Simulation summary

DFT (r2SCAN) run on Hf5TiC3N3 (P3m1), B_C (site 1 of 3), 1/9 substitution finished: unit-cell edge length a = 3.223 Å, c = 15.73 Å, ⟨d_NN⟩ (dopant site, 6-fold coordination) = 2.275 Å, volumetric strain based on volume per atom = 0.681 %
DFT (r2SCAN) run on Ag8SF6 (R-3) finished: unit-cell edge length a = 9.144 Å, c = 9.893 Å
DFT (r2SCAN) run on Ga8As5Sb3 (Pmm2), Ge_As (site 1 of 4), 1/10 substitution finished: unit-cell edge length a = 4.103 Å, b-axis lattice constant = 8.277 Å, c = 11.75 Å, ⟨d_NN⟩ (dopant site, 4-fold coordination) = 2.434 Å, volumetric strain based on volume per atom = -0.030 %
DFT (r2SCAN) run on CaScTaIr2 (I-4m2) finished: unit-cell edge length a = 4.368 Å, c = 10.96 Å, mass per unit volume = 10.33 g/cm3, nearest-neighbor distance averaged over all atoms = 2.753 Å, minimum interatomic distance = 2.588 Å
DFT (PBEsol) run on Ca4Pd2N (I4/mmm) finished: unit-cell edge length a = 4.673 Å, c = 14.57 Å, mass per unit volume = 4.043 g/cm3, nearest-neighbor distance averaged over all atoms = 2.516 Å, minimum interatomic distance = 2.336 Å
DFT (r2SCAN) run on CsRb2IrO4 (I-4m2) finished: unit-cell edge length a = 6.604 Å, c = 7.686 Å
DFT (r2SCAN) run on LaCu2BiO2Se2 (P4mm), As_Se (site 2 of 2), 1/8 substitution finished: unit-cell edge length a = 3.993 Å, c = 8.936 Å, ⟨d_NN⟩ (dopant site, 4-fold coordination) = 2.415 Å, volumetric strain based on volume per atom = 0.382 %
DFT (PBEsol) run on Zr2Ti2VN5 (R3m) finished: unit-cell edge length a = 3.063 Å, c = 37.33 Å
DFT (r2SCAN) run on Cd5Hg3S8 (P3m1) finished: unit-cell edge length a = 4.181 Å, c = 27.20 Å
DFT (r2SCAN) run on La2Pt3Sn (P63/mmc) finished: unit-cell edge length a = 4.539 Å, c = 16.34 Å
DFT (r2SCAN) run on LaCoGa6 (P4/mmm), Ge_Ga (next to 2 Co and 3 Ga), 1/24 substitution finished: unit-cell edge length a = 4.232 Å, c = 7.993 Å, ⟨d_NN⟩ (dopant site, 5-fold coordination) = 2.525 Å, volumetric strain based on volume per atom = -0.003 %
DFT (r2SCAN) run on AgTeO3 (P21/m), Br_Te (6-fold site), 1/8 substitution finished: unit-cell edge length a = 5.501 Å, b-axis lattice constant = 7.505 Å, c = 7.002 Å, ⟨d_NN⟩ (dopant site, 6-fold coordination) = 2.094 Å, volumetric strain based on volume per atom = 1.339 %